{"formula": "MgZrIn2 intermetallic", "sg": "I4/mmm, no. 139", "case": "(0 0 1) surface", "xc": "DFT-r2SCAN", "remark": "on the ZrIn side of (001), next to Zr", "energy barrier for H2 dissociation from the molecularly adsorbed state (r²SCAN) [eV]": 0.54, "energy barrier for dissociating gaseous H2 on the surface (r²SCAN) [eV]": 0.168, "final-state energy for H2 dissociation onto adjacent sites (r2SCAN) [eV]": -0.29, "ETS(H2 dissociation, r²SCAN) [eV]": 0.17}
{"formula": "chalcopyrite lithium indium telluride(1 1 0) surface", "xc": "DFT-r2SCAN", "remark": "on (110), next to In and Te", "energy barrier for H2 dissociation from the molecularly adsorbed state (r²SCAN) [eV]": 1.48, "energy barrier for dissociating gaseous H2 on the surface (r²SCAN) [eV]": 1.391, "final-state energy for H2 dissociation onto adjacent sites (r2SCAN) [eV]": 0.34, "ETS(H2 dissociation, r²SCAN) [eV]": 1.39}